When Ga2Zn3Ni3 [Pmmm] is calculated with r²SCAN, the density of states within about 0.2 eV of the Fermi level is 0.429 states/eV per atom, the shear modulus (Hill average) is 42.67 GPa, the Young's modulus (Hill average) is 116.7 GPa, the Poisson's ratio (Hill average) is 0.367, the longitudinal speed of sound in a polycrystal is 4.867 km/s and the transverse speed of sound in a polycrystal is 2.229 km/s.
We ran r²SCAN on GeSi7 [I-42m] and found that its lowest optical phonon at the zone centre (negative if imaginary) is 138.9 cm⁻¹.
We ran DFT-LDA on Ti2BaCaO6 [P4mm] (remark: doubtful: it includes the strain energy of another functional's geometry) and found that its formation energy is -3.49 eV per atom.
We ran DFT-LDA on AgPd2Fe [P4/mmm] and found that its orbital moment of the most magnetic element is 0.083 μB.
When HfSbTe4 [C2/m] is calculated with HSE06+D3(BJ) (remark: doubtful: it includes the strain energy of another functional's geometry), the formation energy is -0.46 eV per atom.
We ran r²SCAN on stannite SnHgCu2Se4 [I-42m] (under biaxial strain of +2% in the (001) plane) and found that its reflectance at 589 nm is 27.23 %, its refractive index at 589 nm is 2.644, its extinction coefficient at 589 nm is 1.120, its refractive index at 193 nm is 2.089 and its extinction coefficient at 193 nm is 1.696.
We ran r²SCAN on Mg3La4Sn [R-3m] and found that its density is 4.971 g/cm³, its mean distance to the nearest neighbour is 3.383 Å, its lattice constant a is 5.604 Å, its lattice constant c is 27.53 Å and its mean distance from the La site to its first shell of neighbours is 3.574 Å.
When W5Nb4 [I4/mmm] (+3.6% strain applied along the [110] axis) is calculated with HSE03, the calculated band gap is 0.00 eV.